formula	symmetry	case	functional	remark	result
3R-WS2	R3m, No. 160	W on the S site, Wyck. 3a, frac. coords. 0 0 0.42	r2SCAN+rVV10 with HSE06 band edges	-	Franck–Condon shift for electron capture at charge +1 0.07 eV; E_em (radiative e⁻ capture, initial charge +1) 1.05 eV; full width at half maximum of the emission band at 300 K for electron capture at charge +1 0.14 eV
ordered Sr0.5Ca0.5Te0.5Se0.5	R3m, No. 160	Li at the Sr position	r2SCAN+rVV10 with HSE06 band edges	further charges may be stable	Franck–Condon shift for electron capture at charge 0 0.37 eV; mean energy of the phonons coupled to electron capture by a center of charge 0 20 meV; lower-bound Huang-Rhys factor for capture of an electron by the defect with charge 0 18.8; classical barrier for electron capture by multiphonon emission at a center of charge 0 1.87 eV; E_em (radiative e⁻ capture, initial charge 0) 1.67 eV; full width at half maximum of the emission band at 300 K for electron capture at charge 0 0.33 eV
CaAl2O4	P21/c, No. 14	Ca on the Al site, 4e Wyckoff site, (x, y, z) = (0.3, 0.1, 0.89)	r2SCAN with HSE06 band edges	-	Franck–Condon shift for electron capture at charge 0 1.58 eV